DFT results

| compound | space group | system | theory | remark | result |
|---|---|---|---|---|---|
| AgEuLuTe3 | Cmcm, No. 63 | - | r2SCAN+U | - | Curie point T_c 2.4 K; mean-field transition temperature T_MF 3.6 K; Weiss temperature 3.6 K; magnon bandwidth 0.41 meV |
| Cu5IrSc6 | Cmmm, No. 65 | - | r²SCAN | - | electric field gradient V_zz at Ir 4.63 ×10²¹ V/m²; quadrupole asymmetry parameter for iridium 0.77; magnitude of C_Q(Ir) 91.3 MHz; highest Ir NQR frequency 50.0 MHz |
| Ga2InN3 | Cmc2_1, No. 36 | vanadium incorporated on the gallium sublattice, assuming phase equilibrium with the bulk decomposition products | r2SCAN with HSE06 band edges | further charges may be stable | defect formation enthalpy with the Fermi energy at midgap -0.17 eV |
| amorphous As41Te59 | - | - | r²SCAN | - | static dielectric constant 22.425 |
| Ga5Ir2Sr | Immm, No. 71 | - | r²SCAN | - | magnitude of C_Q(Ir) 206 MHz; highest Ir NQR frequency 111 MHz |
| PbFCl-type NdSF(001)/sulvanite-type Cu3VSe4(100) interface | - | - | r2SCAN+rVV10 | - | work of separation per unit area 0.69 J m⁻²; interface dipole -0.20 eV |
| half-Heusler CoHfSb | F-43m, No. 216 | - | revTPSS | - | calculated smallest valence-to-conduction band separation at the same k-point 1.89 eV |
| gallium antimonide | - | vacancy-beryllium pair (V(Ga)–Be(Ga)) | HSE | Be_Ga–v_Ga can rearrange into a lower defect; another spin is within 0.1 eV | total magnetization for charge state q = -1 1 μ_B |
| BaBr4 | P-1, No. 2 | - | r2SCAN+rVV10 shifted to the HSE06 gap | - | constringence 8.1 |
| Bi3Li3NpS8 | R-3m, No. 166 | - | r²SCAN | - | highest spin moment in any atom-centred sphere 2.93 μ_B |
| GaIr2TiY | I-4m2, No. 119 | - | r²SCAN | - | electric field gradient V_zz at Ir -35.0 ×10²¹ V/m²; quadrupole asymmetry parameter for iridium 0.50; magnitude of C_Q(Ir) 691 MHz; highest Ir NQR frequency 360 MHz |
| half-Heusler zirconium nickel tin | - | - | MS2 | - | K_0 134 GPa |
| Zr2V3Mn | R-3m | - | r2SCAN + spin-orbit coupling | - | orbital moment of Mn for c-axis magnetisation -0.007 μ_B; orbital moment per V atom (M ∥ a) -0.026 μ_B; orbital moment per Mn atom (M ∥ a) 0.005 μ_B |
| B2BiLuO6 | R-3, No. 148 | lead incorporated on the bismuth sublattice (Pb(Bi)), at the allowed chemical potentials that minimize its formation energy | r2SCAN with HSE06 band edges | - | defect formation enthalpy with the Fermi energy at midgap -0.36 eV |
| barium titanate | C222_1, No. 20 | niobium incorporated on the titanium sublattice (Nb(Ti)), Wyckoff 4a (0.03, 0, 0), at the chemical potential limit that most favors the defect | r2SCAN with HSE06 band edges | further charges may be stable | defect formation enthalpy with the Fermi energy at midgap -1.26 eV |
| BFe2SiY | I4mm, No. 107 | - | r²SCAN | - | Weiss temperature 188 K; highest magnon speed 30 km s⁻¹; min. magnon speed 24 km s⁻¹ |